DFT results

harmonic transition-state theory on RPBE//rev-vdW-DF2 run on dissociation of adsorbed CH3CH(CH3)OH into adsorbed CH3CH(CH3)O and H on PF3-precovered Mo(110) (3.6 PF3 per nm²), 1.12 nm² of surface per periodic cell (remark: any barrier to entering the layer is left out; may be too fast, as any rise to the separated fragments isn't counted) finished: log10 γ (reaction probability per gas-phase collision with the surface, no blocking by the layer, 300 °C) = -7.4
harmonic transition-state theory on r²SCAN+rVV10//rev-vdW-DF2 run on bond scission in HCOOH* to give HCO* and OH* on Ru(0001) with a pre-existing PF3 adlayer of density 2.9 nm⁻², 1.02 nm² of surface per periodic cell (remark: the same calculation in rev-vdW-DF2 missed its lab check on clean surfaces' barriers; any barrier to entering the layer is left out) finished: log10 γ (reaction probability per gas-phase collision with the surface, no blocking by the layer, 300 °C) = 0.0
harmonic transition-state theory on optB88-vdW//rev-vdW-DF2 run on reaction AlH3(N(CH3)3)* → AlH3* + N(CH3)3* on Ir(111) precovered with 1.9 hfac per nm², 1.61 nm² cell, hfac: hexafluoroacetylacetonate (remark: the same calculation in rev-vdW-DF2 missed its lab check on clean surfaces' barriers; the barrier may be too high, as the path starts above the reactants' lowest state; only an estimate, as no saddle converged; may be too fast, as any rise to the separated fragments isn't counted; further bonds break past the saddle) finished: log10 γ (reaction probability per gas-phase collision with the surface, no blocking by the layer, 300 °C) = 0.0
harmonic transition-state theory on r²SCAN+rVV10//rev-vdW-DF2 run on reaction Rh(EtCp)(chd)* → Rh(EtCp)* + chd* on Rh(111) precovered with 7.6 O per nm², 1.57 nm² cell, chd: 1,3-cyclohexadiene (remark: the same calculation in rev-vdW-DF2 missed its lab check on clean surfaces' barriers; the layer has a lower arrangement that the search missed; counts from the reactant's rearranged layer; the top may be too high, as its layer is in a higher form than the reactant's; the search may have missed a lower arrangement of the layer; any barrier to entering the layer is left out; DFT didn't follow the whole path; the slab's lower magnetic state isn't used; may be too fast, as any rise to the separated fragments isn't counted) finished: log10 γ (reaction probability per gas-phase collision with the surface, no blocking by the layer, 300 °C) = -0.4